With r2SCAN, we obtain for K2GaB5O10·4H2O (C2221) a conduction-band density-of-states effective mass of 0.58 m_e, a 300 K effective density of conduction-band states N_C of 1.1e+19 cm^-3, an E_CB2 − E_CB1 of 0.51 eV, a hole effective mass of 8.4 m_e, a hole density-of-states effective mass of 9.4 m_e and an effective density of states in the valence band at 300 K of 7.3e+20 cm^-3. With r²SCAN+rVV10, we obtain for Be2MgTe3 (Cc) a conduction-band density-of-states effective mass of 0.39 m_e, a 300 K effective density of conduction-band states N_C of 6.2e+18 cm^-3, an E_CB2 − E_CB1 of 0.76 eV, a hole effective mass of 0.56 m_e, a hole density-of-states effective mass of 0.98 m_e and an effective density of states in the valence band at 300 K of 2.4e+19 cm^-3. With r²SCAN+rVV10, we obtain for Cl6Cs2DyK (Fm-3m) a conduction-band density-of-states effective mass of 3.6 m_e, a 300 K effective density of conduction-band states N_C of 1.7e+20 cm^-3, an E_CB2 − E_CB1 of 0.00 eV, a hole effective mass of 3.1 m_e, a hole density-of-states effective mass of 11 m_e and an effective density of states in the valence band at 300 K of 8.6e+20 cm^-3. Calculations on Cl6CrIn3 (R-3c) with r²SCAN+U+rVV10 yield a conduction-band density-of-states effective mass of 2.8 m_e, a 300 K effective density of conduction-band states N_C of 1.2e+20 cm^-3, an energy difference from the first conduction band to the next with the same spin of 0.00 eV, an energy separation to the opposite-spin conduction band minimum of 1.17 eV, a hole effective mass of 0.99 m_e and a hole density-of-states effective mass of 2.2 m_e. With r²SCAN+rVV10, we obtain for C16H15CdClN2O2S (P-1) a conduction-band density-of-states effective mass of 7.4 m_e, a 300 K effective density of conduction-band states N_C of 5e+20 cm^-3, an E_CB2 − E_CB1 of 0.07 eV, a hole effective mass of 6.7 m_e, a hole density-of-states effective mass of 5.5 m_e and an effective density of states in the valence band at 300 K of 3.2e+20 cm^-3. With r²SCAN+rVV10, we obtain for Cs2Se2TeTi (Cmcm) a conduction-band density-of-states effective mass of 3.3 m_e, a 300 K effective density of conduction-band states N_C of 1.5e+20 cm^-3, an E_CB2 − E_CB1 of 0.46 eV, a hole effective mass of 0.72 m_e, a hole density-of-states effective mass of 1.4 m_e and an effective density of states in the valence band at 300 K of 4.2e+19 cm^-3. Calculations on FrTlS4 (P1) with r²SCAN+rVV10 yield a conduction-band density-of-states effective mass of 1.4 m_e, a 300 K effective density of conduction-band states N_C of 4.1e+19 cm^-3, an E_CB2 − E_CB1 of 0.56 eV, a hole effective mass of 1.4 m_e, a hole density-of-states effective mass of 3.3 m_e and an effective density of states in the valence band at 300 K of 1.5e+20 cm^-3. Calculations on As2BRb3 (C2/c) with r²SCAN+rVV10 yield a conduction-band density-of-states effective mass of 0.53 m_e, a 300 K effective density of conduction-band states N_C of 9.6e+18 cm^-3, an E_CB2 − E_CB1 of 0.71 eV, a hole effective mass of 2.2 m_e, a hole density-of-states effective mass of 2.8 m_e and an effective density of states in the valence band at 300 K of 1.2e+20 cm^-3. Calculations on Nb2OF8 (P2/c) with r²SCAN+rVV10 yield a conduction-band density-of-states effective mass of 15 m_e, a 300 K effective density of conduction-band states N_C of 1.5e+21 cm^-3, an E_CB2 − E_CB1 of 0.00 eV, a hole effective mass of 36 m_e, a hole density-of-states effective mass of 20 m_e and an effective density of states in the valence band at 300 K of 2.2e+21 cm^-3. Calculations on F6IrRu (P312) with r2SCAN yield a conduction-band density-of-states effective mass of 27 m_e, a 300 K effective density of conduction-band states N_C of 3.6e+21 cm^-3, an energy difference from the first conduction band to the next with the same spin of 0.66 eV, a hole effective mass of 6.9 m_e, a hole density-of-states effective mass of 9.4 m_e and an effective density of states in the valence band at 300 K of 7.2e+20 cm^-3. With r2SCAN, we obtain for Ga2H6O7Rb2 (Aea2) a conduction-band density-of-states effective mass of 0.45 m_e, a 300 K effective density of conduction-band states N_C of 7.6e+18 cm^-3, an E_CB2 − E_CB1 of 1.38 eV, a hole effective mass of 18 m_e, a hole density-of-states effective mass of 23 m_e and an effective density of states in the valence band at 300 K of 2.7e+21 cm^-3. With r²SCAN+rVV10, we obtain for Cl3HRb4 (Cmmm) a conduction-band density-of-states effective mass of 2.3 m_e, a 300 K effective density of conduction-band states N_C of 8.5e+19 cm^-3, an E_CB2 − E_CB1 of 0.37 eV, a hole effective mass of 9.0 m_e, a hole density-of-states effective mass of 12 m_e and an effective density of states in the valence band at 300 K of 1e+21 cm^-3.